Calculated properties

formula & space group & system & theory & result & observed \\
\hline
AgOTf (AgCSO₃F₃) & R3 & - & HSE06 & calculated lowest direct bandgap 5.95 eV & - \\
LiRhP & F4̄3m & - & GGA-PBE & V/N 14.0 Å³/atom & - \\
disilver selenide (Ag₂Se) & P2₁2₁2₁ & - & HSEsol & calculated density 8.42 g/cm3; energy above the lowest-energy combination of other phases -45 meV atom⁻¹ & density = 8.24 g/cm³ (α, orthorhombic, X-ray) \\
Ag₃O & P3̄1m & - & r²SCAN & calculated density 9.25 g/cm3; energy above the lowest-energy combination of other phases -17 meV atom⁻¹; cohesive energy per atom 2.99 eV per atom; N(EF) 0.14 per eV per atom & - \\
YCo₅P₃ & Cmcm & - & r²SCAN & magnetic moment 0.34 μB per atom & - \\
Lu2CdSe4 & Fd-3m & gap: G0W0, wavelength: 589, thickness: 500 & G₀W₀@r2SCAN & calculated target G0W0 bandgap for the scissors-shifted spectrum 2.02 eV & - \\
Be₅Si₅C₆N₂ & P3m1 & - & r²SCAN & magnetic moment 0.00 μB per atom & - \\
Na₄OCl₂ & I4/mmm & - & r2SCAN+rVV10 & calculated band gap 2.58 eV & - \\